DFT results

[WC] GaIn3P2Sb2 (Pm): calculated energy gap = 0.0 eV